| Formula | Space group | System | Functional | Remark | Result |
|---|---|---|---|---|---|
| K3Mn2Sn2 | P6/mmm | - | DFT-r2SCAN | the magnetic order is undecided | largest atomic moment 4.30 μB; magnetisation 0.00 T; size of the spin polarisation at Fermi level 1 %; lead of parallel spins over the best other order -1 meV per magnetic atom |
| Sr2HfZrO6 | C2/m | - | DFT-r2SCAN | - | net magnetic moment 0.00 μB per atom |
| K2NiPdF6 | P4/m | - | r2SCAN+U | - | largest atomic moment 1.70 μB; magnetisation 0.00 T |
| B2 RuGa | - | - | DFT-r2SCAN | - | bulk modulus 227 GPa |
| Sr3Ga2As4 | C2/c | - | r2SCAN+rVV10 | - | formation energy -1.06 eV per atom |
| RbLu2TaO6 | P21 | - | PBEsol, from the elastic constants | - | longitudinal sound speed of a polycrystal 5.19 km/s; shear sound speed of a polycrystal 2.89 km/s; Debye temperature from the elastic constants 405 K |
| Li2CO3 | P4_2mc | - | DFT-r2SCAN | - | net magnetic moment 0.00 μB per atom |
| MoOsSi | Pnma | no spin | DFT-PBE | - | formation energy -0.26 eV per atom |
| Th2V4O13 | I4/mmm | - | DFT-r2SCAN | the magnetic order is undecided | largest atomic moment 0.68 μB; magnetisation 0.09 T; size of the spin polarisation at Fermi level 78 %; lead of parallel spins over the best other order 0.0 meV per magnetic atom |
| Sb2O5 | F-43m | - | DFT-r2SCAN | - | net magnetic moment 0.00 μB per atom |
| NaBa4Sb3O12 | Im-3m | - | DFT-PBE | - | formation energy -2.10 eV per atom |
| Be11C4N2 | P-4m2 | - | diffusion Monte Carlo on cohesion (with LDA's fixed nodes, against r2SCAN+rVV10) | - | correction by diffusion Monte Carlo to the cohesive energy -0.40 eV per atom |
| Cr2Ni3Ga2B2 | Cmmm | - | DFT-PBE | - | formation energy -0.36 eV per atom |
| Ra5Bi2O9Cl2 | R-3m | - | DFT-r2SCAN | - | volume 23.4 Å³ per atom |
| RbLiOs2O6 | P-31m | - | r2SCAN with spin-orbit coupling, self-consistent | - | self-consistent anisotropy constant K in r2SCAN 39.16 MJ/m³; self-consistent anisotropy energy per magnetic atom in r2SCAN 19.07 meV |
| ScHf2B2O | Cmmm | - | DFT-PBE | - | shear modulus 137.2 GPa; Young's modulus 331 GPa |